Computed values

(1 1 0) Rb2SiF6 surface in No. 225, 12.2 Å thick layer | optB88-vdW | electron affinity χ: 1.19 eV
LuTlPI in R3m, sheet, 1 layer | rev-vdW-DF2 | average nearest-neighbor distance ⟨d_NN⟩: 2.861 angstrom | vertical distance between the top and bottom atoms: 5.199 angstrom | cell parameter a: 4.050 angstrom